Computed values

We ran r2SCAN on scheelite-type BaWO4 (space group I41/a) and found that its C44 is 28.37 GPa, its polycrystalline Poisson's ratio ν (Hill average) is 0.318, its isotropic aggregate VP is 3.942 km s⁻¹, its polycrystalline transverse sound velocity is 2.035 km s⁻¹ and its Debye temperature from elastic constants is 264.6 K. We ran WC on Ca3PClI2 (space group P4/mmm) and found that its C44 is 14.63 GPa, its polycrystalline Poisson's ratio ν (Hill average) is 0.242, its isotropic aggregate VP is 4.417 km s⁻¹, its polycrystalline transverse sound velocity is 2.577 km s⁻¹ and its Debye temperature from elastic constants is 272.8 K. When In3Ga2As2Sb3 (space group R3m, rhombohedral) is calculated with PBEsol, the C44 is 22.95 GPa, the polycrystalline Poisson's ratio ν (Hill average) is 0.286, the estimated Vickers hardness (empirical correlation) is 3.799 GPa, the isotropic aggregate VP is 3.873 km s⁻¹, the polycrystalline transverse sound velocity is 2.119 km s⁻¹ and the Debye temperature from elastic constants is 227.4 K. We ran MACE-MPA-0 (machine-learned potential) on ZrAuCu (space group P-6m2) and found that its C44 is 32.78 GPa, its polycrystalline Poisson's ratio ν (Hill average) is 0.349, its isotropic aggregate VP is 4.177 km s⁻¹, its polycrystalline transverse sound velocity is 2.010 km s⁻¹ and its Debye temperature from elastic constants is 259.8 K. When CaYAl2Si2 (space group C2/m) is calculated with SevenNet-0 (machine-learned potential), the C44 is 23.01 GPa, the polycrystalline Poisson's ratio ν (Hill average) is 0.314, the isotropic aggregate VP is 5.341 km s⁻¹, the polycrystalline transverse sound velocity is 2.782 km s⁻¹ and the Debye temperature from elastic constants is 334.3 K. We ran MACE-MPA-0 (machine-learned potential) on Zn3Al4Ga (space group R-3m) and found that its C44 is 24.95 GPa, its max. Γ phonon freq. (computed cell) is 255.2 1/cm, its polycrystalline Poisson's ratio ν (Hill average) is 0.392, its isotropic aggregate VP is 4.337 km s⁻¹, its polycrystalline transverse sound velocity is 1.829 km s⁻¹ and its Debye temperature from elastic constants is 242.8 K. We ran PET-OMAD-S (machine-learned potential) on SrAu2Ga (space group P63/mmc, hexagonal) and found that its C44 is 20.82 GPa, its polycrystalline Poisson's ratio ν (Hill average) is 0.324, its isotropic aggregate VP is 2.916 km s⁻¹, its polycrystalline transverse sound velocity is 1.487 km s⁻¹ and its Debye temperature from elastic constants is 175.0 K. We ran PET-MAD-S 1.6 (machine-learned potential) on ZnNbF6 (space group R-3, rhombohedral) and found that its C44 is 39.76 GPa, its polycrystalline Poisson's ratio ν (Hill average) is 0.144, its isotropic aggregate VP is 3.737 km s⁻¹, its polycrystalline transverse sound velocity is 2.410 km s⁻¹ and its Debye temperature from elastic constants is 332.6 K. We ran EAM (force field) on CoPdNi2 (space group R3m, rhombohedral) and found that its C44 is 44.12 GPa, its polycrystalline Poisson's ratio ν (Hill average) is 0.342, its isotropic aggregate VP is 4.792 km s⁻¹, its polycrystalline transverse sound velocity is 2.348 km s⁻¹ and its Debye temperature from elastic constants is 341.4 K. We ran MACE-MPA-0 (machine-learned potential) on Zr4PtCu (space group P4/mmm, tetragonal) and found that its C44 is 82.96 GPa, its polycrystalline Poisson's ratio ν (Hill average) is 0.325, its isotropic aggregate VP is 5.101 km s⁻¹, its polycrystalline transverse sound velocity is 2.598 km s⁻¹ and its Debye temperature from elastic constants is 320.5 K. We ran PBEsol on NaCrF6 (space group Fm-3m) and found that its C44 is 3.33 GPa, its maximum local spin moment is 0.868 Bohr magnetons and its polycrystalline Poisson's ratio ν (Hill average) is 0.332. When Pt2AgSe3 (space group P-3m1) is calculated with r2SCAN, the C44 is 14.43 GPa, the polycrystalline Poisson's ratio ν (Hill average) is 0.343, the isotropic aggregate VP is 3.068 km s⁻¹, the polycrystalline transverse sound velocity is 1.499 km s⁻¹ and the Debye temperature from elastic constants is 182.1 K. When CaCuBi (space group P4/nmm, tetragonal) is calculated with SevenNet-l3i5 (machine-learned potential), the C44 is 1.10 GPa, the polycrystalline Poisson's ratio ν (Hill average) is 0.414, the isotropic aggregate VP is 2.423 km s⁻¹, the polycrystalline transverse sound velocity is 0.926 km s⁻¹ and the Debye temperature from elastic constants is 106.4 K. We ran PET-OMat-S (machine-learned potential) on CaPt2AlGe (space group P4/nmm, tetragonal) and found that its C44 is 40.33 GPa and its polycrystalline Poisson's ratio ν (Hill average) is 0.377. We ran PET-OMAD-S (machine-learned potential) on MoRh5Ga4 (space group P4/mmm, tetragonal) and found that its C44 is 107.3 GPa, its polycrystalline Poisson's ratio ν (Hill average) is 0.322, its isotropic aggregate VP is 5.398 km s⁻¹, its polycrystalline transverse sound velocity is 2.767 km s⁻¹ and its Debye temperature from elastic constants is 387.1 K. When K2CdGeS4 (space group I-42m) is calculated with PET-OMat-S (machine-learned potential), the C44 is 7.27 GPa, the max. Γ phonon freq. (computed cell) is 359.8 1/cm, the polycrystalline Poisson's ratio ν (Hill average) is 0.286, the isotropic aggregate VP is 3.553 km s⁻¹, the polycrystalline transverse sound velocity is 1.946 km s⁻¹ and the Debye temperature from elastic constants is 218.6 K. When TiTe4 (space group P4/mcc, tetragonal) is calculated with MACE-MPA-0 (machine-learned potential), the C44 is 17.30 GPa, the polycrystalline Poisson's ratio ν (Hill average) is 0.223, the isotropic aggregate VP is 3.186 km s⁻¹, the polycrystalline transverse sound velocity is 1.903 km s⁻¹ and the Debye temperature from elastic constants is 202.2 K. We ran PET-OMAD-S (machine-learned potential) on Ta3V2C5 (space group I4/mmm, tetragonal) and found that its C44 is 126.2 GPa, its polycrystalline Poisson's ratio ν (Hill average) is 0.258, its isotropic aggregate VP is 6.759 km s⁻¹, its polycrystalline transverse sound velocity is 3.862 km s⁻¹ and its Debye temperature from elastic constants is 588.8 K. We ran HSE06 on Cd2GeSiP4 (space group I-4, tetragonal) and found that its C44 is 56.04 GPa, its polycrystalline Poisson's ratio ν (Hill average) is 0.276, its isotropic aggregate VP is 5.617 km s⁻¹, its polycrystalline transverse sound velocity is 3.126 km s⁻¹ and its Debye temperature from elastic constants is 370.9 K. When Mg2In7 (space group P-31m, trigonal) is calculated with PET-OMat-S (machine-learned potential), the C44 is 8.12 GPa, the polycrystalline Poisson's ratio ν (Hill average) is 0.385, the isotropic aggregate VP is 2.757 km s⁻¹, the polycrystalline transverse sound velocity is 1.194 km s⁻¹ and the Debye temperature from elastic constants is 135.5 K. When Mg3Y3IrPt2 (space group P-62m, hexagonal) is calculated with MACE-MPA-0 (machine-learned potential), the C44 is 48.08 GPa, the polycrystalline Poisson's ratio ν (Hill average) is 0.324, the isotropic aggregate VP is 3.950 km s⁻¹, the polycrystalline transverse sound velocity is 2.014 km s⁻¹ and the Debye temperature from elastic constants is 242.4 K. When Sc4AsSe4 (space group I4/m, tetragonal) is calculated with PET-OMAD-S (machine-learned potential), the C44 is 30.80 GPa, the polycrystalline Poisson's ratio ν (Hill average) is 0.227, the isotropic aggregate VP is 4.967 km s⁻¹, the polycrystalline transverse sound velocity is 2.950 km s⁻¹ and the Debye temperature from elastic constants is 349.4 K. We ran r2SCAN on CsCa2O6I (space group R3, rhombohedral) and found that its C44 is 26.20 GPa, its polycrystalline Poisson's ratio ν (Hill average) is 0.321, its isotropic aggregate VP is 5.047 km s⁻¹, its polycrystalline transverse sound velocity is 2.590 km s⁻¹ and its Debye temperature from elastic constants is 341.7 K. When Fe4Pt3Ni (space group P4/mmm, tetragonal) is calculated with EAM (force field), the C44 is 94.26 GPa, the polycrystalline Poisson's ratio ν (Hill average) is 0.378, the isotropic aggregate VP is 4.186 km s⁻¹, the polycrystalline transverse sound velocity is 1.854 km s⁻¹ and the Debye temperature from elastic constants is 269.4 K.